DFT results

crystal  symmetry  case  method  remark  result
CdI2-type MgI2  P-3m1  -  PW91  -  calculated smallest direct gap 3.740 eV
ordered In0.5Ga0.5Te  I222, #23  -  DFT-PBE  -  atomic volume 30.9 Å³ per atom
BiSbSnTe4  R3m, #160  -  rev-vdW-DF2  -  atomic volume 33.4 Å³ per atom
aluminum arsenide  -  Mg-on-Al substitution (Mg_Al), 1 in 16  DFT-r2SCAN  -  lattice parameter a 5.694 Å; average nearest-neighbor distance at the 4-coordinate dopant site 2.565 Å; volume change per atom 0.978 %
L10 NiFe  P4/mmm  (110) surface, 5.2 Å film  RPBE  -  electron work function 4.49 eV
cadmium sulfide  -  (110) slab, about 10 Å thick  DFT-PBE  -  VBM depth below vacuum 5.93 eV
rhodium tantalum oxide RhTaO4  I41md, #109  (110) surface, 9.5 Å film  DFT (LDA)  doubtful: it includes the strain energy of another functional's geometry  γ_surf 1.81 J/m²
SSeW  -  2D slab, under -1% of biaxial strain in its plane  r2SCAN+rVV10  doubtful  E_vac − E_CBM 3.35 eV